Simulation summary

AgAl (R-3m), -1.2% biaxial strain in the (0001) plane by DFT (PBEsol) -> strain normal to the (0001) plane 0.828 %
trigonal In4SSeTe2 (#156) by PBEsol+D3(BJ) -> formation energy -0.33 eV per atom
rhombohedral AlLa2O6Y (#148) by DFT (PBEsol) (remark: doubtful: it includes the strain energy of another functional's geometry) -> formation energy -3.50 eV per atom
tetragonal Si8TaW3 (#139) by DFT (PBEsol) (remark: doubtful: it includes the strain energy of another functional's geometry) -> formation energy -0.46 eV per atom
Al2Te3 (R3), +3% shear strain between [1-100] and [0001] by DFT (PBE) (remark: doubtful) -> hole mass (harmonic mean over directions) 0.479 m_e
TaNbMo2Al12 (Pmmm) by DFT (LDA) -> density of states within about 0.4 eV of the Fermi level 0.404 states/eV per atom
tetragonal Cd6STe5 (#115) by Stillinger-Weber (force field) (remark: without LO-TO splitting) -> highest zone-center phonon frequency 352 cm⁻¹
trigonal AsBiK2S6Sn (#143) by DFT (r2SCAN) -> formation energy -0.74 eV per atom